Calculated properties

fluorine substituting for oxygen in amorphous indium gallium zinc oxide (In:Ga:Zn = 2:3:1), O site originally coordinated by two Ga (1.88, 2.02 Å), Zn (2.12 Å) and In (2.22 Å), E_F at the CBM, referenced to ½F2 and ½O2 by r2SCAN (remark: a learned potential made the glass; not checked against measurements; one site in one model; in a larger cell the conduction band may take its electrons) -> energy of formation for charge state -1 1.35 eV
etch reaction of SiH(SiH3)2-SiH3 with HF + HCl (silicon cluster model, Si-Si bond breaking, aqueous), reactants plus 3 explicit H2O, preformed etchant complex conc. 1 M, direct non-adduct route by LC-ωPBE-D3(BJ)/SMD//B3LYP-D4 (remark: this method missed its lab check; the change with temperature is unreliable) -> log10 of the Eyring rate constant per bond (s⁻¹) at 80 °C and 1 M preassociated etchant -9.4
MoSi2 [I4/mmm], Cu migration by the vacancy mechanism, on Si's site, paired with a vacancy of Si by r2SCAN (remark: this method missed its lab check; may not be converged with the cell's size; a lower, disordered structure isn't counted) -> extrinsic diffusion activation energy (fixed vacancy concentration) 1.04 eV
aqueous oxidation of the Si-Si bond of SiH(OH)-SiH2 in the ring SiH(OH)(SiH2)4 (a cluster model of amorphous silicon) by HO2⁻, stepwise oxidation mechanism, 3 additional explicit waters, etchant concentration 1 mol/L by LC-ωPBE-D3(BJ)/SMD//B3LYP-D4 (remark: this method missed its lab check) -> free energy of activation ΔG_act (25 °C, max. rise from reactants or any prior minimum) 40.7 kJ/mol, log₁₀(k_TST/s⁻¹) per bond (25 °C, [etchant] = 1 M) 5.7
silicon (100) surface in the 2×1 reconstruction with one chlorine atom at each end of every dimer, etch step (*Si)2(*SiCl)SiCl + H2O(g) + H2O(g) → (*Si)2(*SiCl)Si(OH) + HCl(g) + H2O(g) (H2O replacing Cl, with a second H2O as the proton's relay), 1.18 nm² surface cell by HSE06-D3(BJ)//r2SCAN+rVV10 with a ωB97M-V cluster correction (remark: not checked against measurements) -> E(slab with both reactants co-adsorbed) − E(slab) − ΣE(isolated molecules) -0.40 eV, net energy change from isolated reactants to isolated products 0.16 eV, reaction energy before product desorption (relative to isolated reactants) -0.51 eV, energy required to desorb both gaseous products 0.66 eV
interstitial F at the coincidence interface of Si-terminated NiSi2(111) with Ti-terminated TiN(111), one impurity atom per 0.88 nm², near-coincidence match of 7:12 surface cells, in-plane rotation 10.9°, misfit accommodated by straining TiN -2.8% and -2.8% by r2SCAN (remark: this method missed its lab check; an idealized interface, with no sites tried inside the TiN; the conductor would break within itself first) -> free-surface minus interface segregation energy per solute atom (Rice-Wang, negative = embrittling), with the solute on the NiSi2 fracture surface -1.55 eV, change in work of separation per unit area, solute on the NiSi2 fracture surface -0.28 J/m²
NaTaO3 with the perovskite structure, epitaxial (001) film at +3% misfit strain, monoclinic Cc by r2SCAN+rVV10 (remark: not checked against measurements) -> effective CN of Ta atoms 5.7, largest Ta displacement magnitude u_max from ideal positions 0.14 Å, largest O displacement magnitude u_max from ideal positions 0.42 Å
free-standing (011) slab of polar orthorhombic (Pca21) Hf0.5Zr0.5O2 with 8 cation layers, polar axis c, Hf and Zr in alternate planes, at -1.5% biaxial strain, with 1 × (OH⁻ added on the positive face and H⁺ added on the negative face) per 36 Å² cell by HSE06 on r2SCAN+rVV10 geometries (remark: not checked against measurements; sensitive to the arrangement of H; the k-mesh can miss a band edge) -> E_vac − E_CBM(bulk) at the positive polar face 2.33 eV, electron affinity E_vac − E_C (bulk E_C, surface with negative bound polarization charge) 1.24 eV
AlN (aluminum nitride), Cr_Al by HSE06 (remark: a charge may not be stable; this method missed its lab check) -> highest stable charge state 2 e
InGaZnO4 (IGZO) [P2/m], S_O, with an ordered cation distribution, O site with local environment 2 Ga + 2 Zn, mean neighbour distance 2.03 Å, net spin moment 0 μB when the charge is +2 and 1 μB when it is +1, in a metastable geometry when it is +2 by HSE06 (remark: one charge is never the lowest (negative U)) -> (+/2+) level relative to the valence band maximum 0.98 eV, (+/2+) level's depth below the conduction band minimum 2.04 eV
amorphous SiO2 bearing 4.1 fluorine atoms per square nanometer, C atom (in C4H12HfO4; bonded to 3 H and O; C-O 1.45 Å) of reacted Hf(OMe)4 (split into C3H9HfO3 (on O) and CH3O (on Si)), surface coverage 0.69 nm⁻² by HSE06 ΔSCF on r2SCAN+rVV10 geometries (remark: its lab check passed, but had no case like this; one small patch, and a learned potential made the glass; the surface is metastable, as it has a lower form; other products may be lower) -> C 1s binding energy (referenced to the vacuum level of the adsorbate-free surface, calibrated to one measured line) 292.28 eV
SiMe3(OEt) adsorbed on TiN(111), with a full layer of NH in the places of the next N, molecular adsorbate, areal density 1.08 nm⁻² by r2SCAN+rVV10 (remark: an idealized termination) -> min. nonbonded d(H···H), adsorbate-surface 2.02 Å
Al(CH3)3 adsorbed on the Cp-precovered, Al/Ni-terminated NiAl(110) surface (1.8 Cp/nm²), surface cell area 1.64 nm² by rev-vdW-DF2 (remark: this method missed its lab check on clean surfaces; the clean surface's cell may differ in width) -> adsorption energy relative to that on the clean surface (positive = destabilized) 0.02 eV
ZnBr(H2O)5⁺ (aq), oct., spin mult. 1 by ωB97M-V/SMD//B3LYP-D4 with 12 explicit outer waters -> sum of IAO charges on the outer-shell water molecules 0.38 e
one Ti atom on free-standing pristine monolayer 1T-PtS2 by RPBE on r2SCAN+rVV10 geometries (remark: not checked against measurements; may not be converged; a trap on the path costs more to leave) -> ΔE‡ for passage through the sheet, relative to the landing site 0.44 eV
zinc-blende GaAs [F-43m], interstitial Li, in its lowest form at each charge by DD-r2SCAN -> trace of the relaxation volume tensor for q = +1, E_F at the VBM 9.3 Å³, V_rel (q = +1, E_F = CBM) 27.5 Å³, strain derivative of the defect formation energy, dE_f/dε, for biaxial tension in the (001) plane, q = +1, E_F at the VBM -50 meV/%, dE_f/dε (uniaxial stress ∥ [110], tensile ε > 0, q = +1, E_F = E_VBM) -24 meV/%
the gas-phase dissociative electron attachment e⁻ + SiHBr2I → SiHBrI + Br⁻ by r2SCAN-D4//ωB97X-D3(BJ) (remark: not checked against measurements) -> 0 K thermochemical limit for the reaction 0.39 eV
CH3C(O)NC* → CH3* + CNCO* on Co(0001) by rev-vdW-DF2 (remark: this method missed its lab check) -> forward barrier E_a,fwd, referenced to the adsorbed reactant 1.84 eV
amorphous TaN with one added La atom, relaxed from the largest voids, site-averaged by r2SCAN (remark: a learned potential made the glass) -> q_Bader(La) at the lowest-barrier saddle point 1.56 e, La Bader volume in the transition state for the lowest-barrier migration hop 19.3 Å³, magnetic moment of La at the saddle point of the lowest-barrier hop 0.0 μ_B, distance between La and the closest neighboring atom at the saddle point of the lowest-barrier jump 2.29 Å
Ce-substituted Pca2₁ Hf0.5Zr0.5O2, 3.12% of cation sites, unstressed, a single quasi-random Zr16Hf15CeO64 supercell, uniform P reversal in which polar and spacer layers trade places by r2SCAN+rVV10 -> average anion displacement relative to the cations 0.568 Å, average effective charge carried by an anion during switching -1.96 e
substitution step from [MoF3(OH)(H2O)2] + HF to [MoF4(H2O)2] + H2O in water by ωB97M-V/SMD//B3LYP-D4 with 12 explicit outer waters (remark: not checked against measurements, and ωB97M-V/SMD's mean absolute error on binding constants is 1.8 log units) -> decadic logarithm of K_eq at 25 °C 3.6, standard Gibbs free energy of reaction at 25 °C -20.8 kJ/mol
gas-phase dissociation ZnCl(OMe)⁻ → Zn(OMe)⁻ + Cl by ωB97M-V//ωB97X-D3(BJ) (remark: not checked against measurements) -> energy change on dissociation at 0 K 3.56 eV
AlMe3 adsorbed on fluorinated hexagonal La2O3(0001), with 15.0 F per nm², molecular adsorbate, areal density 0.83 nm⁻² by r2SCAN+rVV10 (remark: one of several forms of this termination; the surface is metastable, as it has a lower form) -> deformation energy of the substrate 0.22 eV, deformation energy of the adsorbate 0.30 eV, adsorbate-surface interaction energy E_int at the adsorbed geometry -1.98 eV, dispersion component of the adsorption energy from the nonlocal correlation functional -0.38 eV
amorphous HfO2 with 6.7 OH per nm², reaction O-H* + Ru(tmm)(CO)3 → O-Ru(CO)3(tmm·H)* (Ru(tmm)(CO)3 = tricarbonyl(trimethylenemethane)ruthenium) at a full inhibitor layer of ethanol (bound by EtOH + OH* → C2H5O* + H2O; 5.9 per nm²), less one molecule per cell,, 1.19 nm² cell, gas at 10 Pa by transition-state theory on r2SCAN+rVV10 (remark: not checked against measurements; from a constrained structure, not a true saddle; one patch of a glass that a learned potential made; the product can fall back, so it assumes a further step that takes 1 s; with estimated vibrations) -> log10 of the net rate per site in s⁻¹ at 150 °C, ignoring competing reactions -30.0, log10 of the net rate per site in s⁻¹ at 250 °C, ignoring competing reactions -27.0, log10 of the net rate per site in s⁻¹ at 350 °C, ignoring competing reactions -25.0
pair of neutral In and Sn atoms in vacuum, lab energies for Sn on stationary In, classical scattering off the repulsive wall of the lowest electronic state found by scalar-relativistic r2SCAN (remark: not checked against measurements) -> nuclear stopping cross-section ε_n at an incident energy of 203 eV 553 eV Å², nuclear stopping cross-section ε_n at an incident energy of 610 eV 1090 eV Å², nuclear stopping cross-section ε_n at an incident energy of 2034 eV 2050 eV Å², nuclear stopping cross-section ε_n at an incident energy of 6102 eV 3350 eV Å²
amorphous In-Ga-Zn oxide (In:Ga:Zn = 1:3:2), In atom (neighbours O at 2.04, 2.11, 2.11, 2.18 and 2.20 Å; nearest metal Zn at 2.97 Å; 4.32 Å from the defect) at an O vacancy (charge +1; the missing O was bonded to 1 In, 1 Ga and 2 Zn; nearest metals Ga at 1.6 Å, Zn at 1.9 Å, Zn at 2.3 Å, In at 2.7 Å and Ga at 3.5 Å) by LAK on r2SCAN geometries (remark: a learned potential made the glass; this form is never the stable one in HSE06) -> N_s↑ − N_s↓ in the atom's PAW sphere 0.002 electrons, atomic p spin population (PAW sphere) 0.002 electrons, d-orbital spin population in the atom's PAW sphere 0.001 electrons
gaseous CoH2⁻, triplet, anion of: cobalt dihydride by ωB97X-D3(BJ) -> distance from central Co to ligand H 1.639 Å, θ_H-Co-H 180 °
gas-phase dissociative ionization e⁻ + ZrCl2(OtBu) → ZrCl(OtBu) + Cl⁺ + 2 e⁻ by PBE0-D3(BJ)//ωB97X-D3(BJ) (remark: not checked against measurements; a ground state's spin is unsure) -> 0 K thermochemical limit for the reaction 18.31 eV
indium aluminum arsenide In3AlAs4 [P-43m], W_i, alloy with an ordered atomic arrangement by HSE06 (remark: a lower state may be missing; a further charge may be stable; this method missed its lab check) -> highest stable charge state 3 e, lower end of the stable charge-state range 0.00 e
the gas-phase dissociative ionization e⁻ + GaH3(NH3) → GaH2(NH3) + H⁺ + 2 e⁻ by ωB97M-V//ωB97X-D3(BJ) (remark: not checked against measurements) -> 0 K thermochemical limit for the reaction 17.00 eV
O-vacancy defect close to the Al2O3-on-InP(001) interface (InP termination: In), 0.1 Å into the amorphous Al2O3 from interface 1, the upper cation-terminated (001) face of InP against Al2O3, total charge +1, reaction: H in the O vacancy → the vacancy + H on a nearby anion by HISS (remark: one path at one site in one model; not checked against measurements) -> energy barrier from the initial state to the transition state 1.50 eV
2H-MoS2 [P63/mmc], Er on Mo's site by HSE06 -> Er–S nearest-neighbour bond length for charge -1 2.56 Å, displacement of Er from the lattice site in charge state -1 0.02 Å, Er–S nearest-neighbour bond length for charge -2 2.56 Å, displacement of Er from the lattice site in charge state -2 0.01 Å